alpha-germanium, sodium at a substitutional site
functional: DD-RSH-CAM
remark: this charge state isn't settled
nearest-neighbor Na-Ge distance (charge state -1): 2.70 Å
Na dopant offset from the lattice site at q = -1: 1.34 Å
nearest-neighbor Na-Ge distance (charge state -2): 2.72 Å
Na dopant offset from the lattice site at q = -2: 1.27 Å
nearest-neighbor Na-Ge distance (charge state -3): 2.71 Å
Na dopant offset from the lattice site at q = -3: 1.29 Å